Calculations on the In₀.₅₆₂₅Ga₀.₄₃₇₅As₀.₃₁₂₅Sb₀.₆₈₇₅/InAs heterojunction (substrate: InAs(001)) with HSE06 + spin-orbit coupling yield a conduction-band edge of InAs above that of In₀.₅₆₂₅Ga₀.₄₃₇₅As₀.₃₁₂₅Sb₀.₆₈₇₅ of -0.478 eV, a valence-band edge of In₀.₅₆₂₅Ga₀.₄₃₇₅As₀.₃₁₂₅Sb₀.₆₈₇₅ above that of InAs of 0.560 eV, a calculated energy gap of In₀.₅₆₂₅Ga₀.₄₃₇₅As₀.₃₁₂₅Sb₀.₆₈₇₅ of 0.217 eV and a calculated energy gap of InAs of 0.300 eV.
With HSE06 + spin-orbit coupling, we obtain for the GaSb/In₀.₆₂₅Al₀.₃₇₅As₀.₉₃₇₅Sb₀.₀₆₂₅ heterojunction (substrate: GaSb(001)) a conduction-band edge of In₀.₆₂₅Al₀.₃₇₅As₀.₉₃₇₅Sb₀.₀₆₂₅ above that of GaSb of -0.459 eV, a valence-band edge of GaSb above that of In₀.₆₂₅Al₀.₃₇₅As₀.₉₃₇₅Sb₀.₀₆₂₅ of 0.611 eV, a calculated energy gap of GaSb of 0.589 eV and a calculated energy gap of In₀.₆₂₅Al₀.₃₇₅As₀.₉₃₇₅Sb₀.₀₆₂₅ of 0.742 eV.
Calculations on the GaAsSb (Sb fraction 0.6875)/InAlP (In fraction 0.75) heterojunction (substrate: InP(001)) with HSE06 + spin-orbit coupling yield a conduction-band edge of In₀.₇₅Al₀.₂₅P above that of GaAs₀.₃₁₂₅Sb₀.₆₈₇₅ of 0.0556 eV, a valence-band edge of GaAs₀.₃₁₂₅Sb₀.₆₈₇₅ above that of In₀.₇₅Al₀.₂₅P of 1.05 eV, a calculated energy gap of GaAs₀.₃₁₂₅Sb₀.₆₈₇₅ of 0.652 eV and a calculated energy gap of In₀.₇₅Al₀.₂₅P of 1.76 eV.
With HSE06 + spin-orbit coupling, we obtain for ZnO/Mg0.3125Zn0.6875O on ZnO(0001) a conduction-band edge of Mg₀.₃₁₂₅Zn₀.₆₈₇₅O above that of ZnO of 0.395 eV, a calculated energy gap of ZnO of 2.47 eV and a calculated energy gap of Mg₀.₃₁₂₅Zn₀.₆₈₇₅O of 3.15 eV.
With a dielectric-dependent hybrid + spin-orbit coupling, we obtain for Sr0.5Ca0.5SnO3/KTaO3 on Sr0.5Ca0.5SnO3(001) (remark: this method failed a lab check: barrier for electrons) a conduction-band edge of KTaO₃ above that of Sr₀.₅Ca₀.₅SnO₃ of -0.360 eV.
With HSE06 + spin-orbit coupling, we obtain for the SiGe (Ge fraction 0.0625)/Si₀.₆₈₇₅Ge₀.₂₈₁₂₅Sn₀.₀₃₁₂₅ heterojunction (substrate: Si₀.₇₅Ge₀.₂₅(001)) a conduction-band edge of Si₀.₆₈₇₅Ge₀.₂₈₁₂₅Sn₀.₀₃₁₂₅ above that of Si₀.₉₃₇₅Ge₀.₀₆₂₅ of 0.196 eV, a valence-band edge of Si₀.₉₃₇₅Ge₀.₀₆₂₅ above that of Si₀.₆₈₇₅Ge₀.₂₈₁₂₅Sn₀.₀₃₁₂₅ of -0.252 eV, a calculated energy gap of Si₀.₉₃₇₅Ge₀.₀₆₂₅ of 0.978 eV and a calculated energy gap of Si₀.₆₈₇₅Ge₀.₂₈₁₂₅Sn₀.₀₃₁₂₅ of 0.921 eV.
Calculations on the GaAs/AlAs heterojunction (substrate: In₀.₆₈₇₅Al₀.₃₁₂₅P(110)) with HSE06 + spin-orbit coupling yield a conduction-band edge of AlAs above that of GaAs of 0.375 eV, a valence-band edge of GaAs above that of AlAs of 0.579 eV, a calculated energy gap of GaAs of 0.973 eV and a calculated energy gap of AlAs of 1.93 eV. As measured, the interface of AlAs with GaAs has a valence band offset of 0.45 eV (GaAs's edge is the higher, average of experiments, uncertainty about 0.2 eV). As measured, the interface of GaAs with AlAs has a conduction band offset of 0.29 eV (AlAs's edge is the higher, 300 K).
With HSE06 + spin-orbit coupling, we obtain for the GaAsSb (Sb fraction 0.25)/GaAs heterojunction (substrate: GaAs(001)) a conduction-band edge of GaAs above that of GaAs₀.₇₅Sb₀.₂₅ of -0.0223 eV, a valence-band edge of GaAs₀.₇₅Sb₀.₂₅ above that of GaAs of 0.385 eV, a calculated energy gap of GaAs₀.₇₅Sb₀.₂₅ of 0.941 eV and a calculated energy gap of GaAs of 1.30 eV.
Calculations on the In₀.₁₈₇₅Al₀.₀₆₂₅Ga₀.₇₅Sb/InAlSb (In fraction 0.5) heterojunction (substrate: In₀.₃₇₅Al₀.₆₂₅Sb(001)) with HSE06 + spin-orbit coupling yield a conduction-band edge of In₀.₅Al₀.₅Sb above that of In₀.₁₈₇₅Al₀.₀₆₂₅Ga₀.₇₅Sb of 0.543 eV, a valence-band edge of In₀.₁₈₇₅Al₀.₀₆₂₅Ga₀.₇₅Sb above that of In₀.₅Al₀.₅Sb of 0.247 eV, a calculated energy gap of In₀.₁₈₇₅Al₀.₀₆₂₅Ga₀.₇₅Sb of 0.239 eV and a calculated energy gap of In₀.₅Al₀.₅Sb of 1.03 eV.
Calculations on the SiGe (Ge fraction 0.5625)/Si₀.₄₃₇₅Ge₀.₄₃₇₅Sn₀.₁₂₅ heterojunction (substrate: Si₀.₄₃₇₅Ge₀.₅₆₂₅(001)) with HSE06 + spin-orbit coupling yield a conduction-band edge of Si₀.₄₃₇₅Ge₀.₄₃₇₅Sn₀.₁₂₅ above that of Si₀.₄₃₇₅Ge₀.₅₆₂₅ of -0.0241 eV, a valence-band edge of Si₀.₄₃₇₅Ge₀.₅₆₂₅ above that of Si₀.₄₃₇₅Ge₀.₄₃₇₅Sn₀.₁₂₅ of -0.309 eV, a calculated energy gap of Si₀.₄₃₇₅Ge₀.₅₆₂₅ of 0.958 eV and a calculated energy gap of Si₀.₄₃₇₅Ge₀.₄₃₇₅Sn₀.₁₂₅ of 0.625 eV.
With HSE06 + spin-orbit coupling, we obtain for the AlGaP (Al fraction 0.0625)/AlGaP (Al fraction 0.875) heterojunction (substrate: GaP(001)) a conduction-band edge of Al₀.₈₇₅Ga₀.₁₂₅P above that of Al₀.₀₆₂₅Ga₀.₉₃₇₅P of -0.497 eV, a valence-band edge of Al₀.₀₆₂₅Ga₀.₉₃₇₅P above that of Al₀.₈₇₅Ga₀.₁₂₅P of 0.475 eV, a calculated energy gap of Al₀.₀₆₂₅Ga₀.₉₃₇₅P of 2.22 eV and a calculated energy gap of Al₀.₈₇₅Ga₀.₁₂₅P of 2.20 eV.
With HSE06 + spin-orbit coupling, we obtain for the In₀.₉₃₇₅Ga₀.₀₆₂₅As₀.₉₃₇₅Sb₀.₀₆₂₅/In₀.₉₃₇₅Al₀.₀₆₂₅As₀.₈₁₂₅Sb₀.₁₈₇₅ heterojunction (substrate: InAs(001)) a conduction-band edge of In₀.₉₃₇₅Al₀.₀₆₂₅As₀.₈₁₂₅Sb₀.₁₈₇₅ above that of In₀.₉₃₇₅Ga₀.₀₆₂₅As₀.₉₃₇₅Sb₀.₀₆₂₅ of 0.142 eV, a valence-band edge of In₀.₉₃₇₅Ga₀.₀₆₂₅As₀.₉₃₇₅Sb₀.₀₆₂₅ above that of In₀.₉₃₇₅Al₀.₀₆₂₅As₀.₈₁₂₅Sb₀.₁₈₇₅ of -0.0994 eV, a calculated energy gap of In₀.₉₃₇₅Ga₀.₀₆₂₅As₀.₉₃₇₅Sb₀.₀₆₂₅ of 0.202 eV and a calculated energy gap of In₀.₉₃₇₅Al₀.₀₆₂₅As₀.₈₁₂₅Sb₀.₁₈₇₅ of 0.244 eV.